DFT-LDA predicts that CrRh3 (Pm-3m, cubic) has a density of states within about 0.2 eV of the Fermi level of 0.980 states/eV per atom, a mean Fermi velocity of 4.746 10⁵ m/s, a spin polarisation near the Fermi level of 37.86 % and a largest spin moment on one atom of 1.808 μB.

HSE06 hybrid DFT gives CmO2 (Fm-3m) (remark: doubtful) a density of states within about 0.2 eV of the Fermi level of 0.073 states/eV per atom and a spin polarisation near the Fermi level of 100 %.

DFT-LDA gives In2GaPBi2 (I-4m2) (+2.4% shear strain between [001] and [110]) a density of states within about 0.2 eV of the Fermi level of 0.067 states/eV per atom, an energy relative to the unstrained cell of 1.515 meV/atom and a shear stress of 0.681 GPa.

r2SCAN meta-GGA predicts that CuFeBi (P4/nmm, tetragonal) (+1.6% [001] uniaxial strain) has a density of states within about 0.2 eV of the Fermi level of 0.408 states/eV per atom, a spin polarisation near the Fermi level of -23.46 %, a largest spin moment on one atom of 2.969 μB, an orbital moment of the most magnetic element of 0.099 μB, an energy relative to the unstrained cell of 0.676 meV/atom and a uniaxial stress, positive in tension of 0.560 GPa.

SCAN+rVV10 gives MgPt2 (Fd-3m) a density of states within about 0.2 eV of the Fermi level of 0.679 states/eV per atom.

r2SCAN meta-GGA gives BaIrF6 (R-3m, rhombohedral) (-3% [11-20] uniaxial strain) a density of states within about 0.2 eV of the Fermi level of 0.691 states/eV per atom, a spin polarisation near the Fermi level of -99.97 %, a largest spin moment on one atom of 0.722 μB and a uniaxial stress, positive in tension of -1.738 GPa.

TM gives Ba3Mg3In2Ga (P-62m, hexagonal) ((11-20)-plane biaxial strain: +3%, cell clamped out of plane) a density of states within about 0.2 eV of the Fermi level of 1.008 states/eV per atom.

HSEsol gives AgTi4 (R-3m, rhombohedral) (lattice fixed to that of AgAl4) a density of states within about 0.2 eV of the Fermi level of 0.774 states/eV per atom.

LAK predicts that TiMo5Ge2 (P-4m2, tetragonal) (at a pressure of 12 GPa) has a density of states within about 0.2 eV of the Fermi level of 0.410 states/eV per atom.

DFT (PBEsol) predicts that Cu2Ge2SSe3 (Cmmm, orthorhombic) has a density of states within about 0.2 eV of the Fermi level of 0.490 states/eV per atom.

DFT-LDA predicts that MoCoNi2 (P4/mmm, tetragonal) has a density of states within about 0.2 eV of the Fermi level of 1.474 states/eV per atom and a mean Fermi velocity of 2.096 10⁵ m/s.

HSE12 predicts that V2GaC (P63/mmc) (-1% biaxial strain in the (0001) plane) has a density of states within about 0.2 eV of the Fermi level of 0.369 states/eV per atom, an energy relative to the unstrained cell of 2.938 meV/atom and a mean in-plane stress, positive in tension of -3.987 GPa.

r2SCAN+D3(BJ) predicts that SnV2S5Te (P3m1, trigonal) has a density of states within about 0.2 eV of the Fermi level of 0.124 states/eV per atom, a spin polarisation near the Fermi level of 84.69 % and a largest spin moment on one atom of 1.261 μB.

HSE06+D3(BJ) predicts that 1T-TiSe2 (+0.75% [11-20] uniaxial strain) has a density of states within about 0.2 eV of the Fermi level of 0.074 states/eV per atom.

SCAN gives NaBe4Sb3 (R-3m, rhombohedral) a density of states within about 0.2 eV of the Fermi level of 0.099 states/eV per atom.

optB88-vdW predicts that V3Se4Te2 (P3m1) has a density of states within about 0.2 eV of the Fermi level of 0.506 states/eV per atom, a spin polarisation near the Fermi level of -34.25 % and a largest spin moment on one atom of 1.093 μB.

r2SCAN meta-GGA predicts that MnPd (P4/mmm, tetragonal) (at a pressure of 12 GPa) (remark: not the ground state; doubtful: it relaxed to a cell whose proportions differ from the given one's by over 8%) has a density of states within about 0.2 eV of the Fermi level of 0.344 states/eV per atom, a mean Fermi velocity of 7.442 10⁵ m/s, a spin polarisation near the Fermi level of -20.88 % and a largest spin moment on one atom of 4.087 μB. Experiment gives MnPd (CuAuI type, P4/mmm) at ambient pressure an ordered moment of 4.4 μB (for Mn, 298 K, neutron diffraction).

HSE06 hybrid DFT gives Sr2IrPt3In4 (P-4m2, tetragonal) a density of states within about 0.2 eV of the Fermi level of 0.376 states/eV per atom.

DFT (PBEsol) gives HfAuGeSi (P4/nmm, tetragonal) a density of states within about 0.2 eV of the Fermi level of 0.410 states/eV per atom.

AM05 gives Co3Si (P63/mmc) (+3% uniaxial strain along [0001], other dimensions held) a density of states within about 0.2 eV of the Fermi level of 1.224 states/eV per atom.

HISS predicts that Ti2Ni2Au (P4/mbm, tetragonal) has a density of states within about 0.2 eV of the Fermi level of 0.342 states/eV per atom.

r2SCAN+rVV10 gives ZrSeTe (P3m1, trigonal) (-2.4% (0001) biaxial strain) a density of states within about 0.2 eV of the Fermi level of 0.233 states/eV per atom, an energy relative to the unstrained cell of 10.53 meV/atom and a mean in-plane stress, positive in tension of -2.734 GPa.

mBEEF gives Mg4GaPb5 (P4/mmm, tetragonal) a density of states within about 0.2 eV of the Fermi level of 0.412 states/eV per atom.

optB88-vdW gives RbAsH6 (Pmmm, orthorhombic) (at a pressure of 2.5 GPa) a density of states within about 0.2 eV of the Fermi level of 0.086 states/eV per atom.

DFT (PBEsol) gives Y3Pd2Zn4 (C2/m, monoclinic) a density of states within about 0.2 eV of the Fermi level of 0.643 states/eV per atom.

r2SCAN meta-GGA gives Sc5Ga2C3 (R-3m, rhombohedral) a density of states within about 0.2 eV of the Fermi level of 0.861 states/eV per atom.

HSEsol predicts that Co2Si (Fm-3m, cubic) has a density of states within about 0.2 eV of the Fermi level of 0.630 states/eV per atom, a spin polarisation near the Fermi level of -30.52 % and a largest spin moment on one atom of 0.317 μB.

rSCAN predicts that MoFeGa (I4mm, tetragonal) (remark: doubtful) has a density of states within about 0.2 eV of the Fermi level of 0.690 states/eV per atom and a mean Fermi velocity of 3.170 10⁵ m/s.

r2SCAN meta-GGA predicts that BeFe2Si (Fm-3m, cubic) has a density of states within about 0.2 eV of the Fermi level of 0.789 states/eV per atom, a mean Fermi velocity of 3.726 10⁵ m/s, a spin polarisation near the Fermi level of -73.40 % and a largest spin moment on one atom of 0.724 μB.

rev-vdW-DF2 gives NbW2S3Se3 (P3m1, trigonal) a density of states within about 0.2 eV of the Fermi level of 0.314 states/eV per atom.

DFT-LDA predicts that Y3Au2Ag3 (P-62m) has a density of states within about 0.2 eV of the Fermi level of 0.616 states/eV per atom.

DFT (PBEsol) gives CoNiPd2 (P-6m2) (remark: doubtful: two programs disagree under PBEsol) a density of states within about 0.2 eV of the Fermi level of 1.395 states/eV per atom.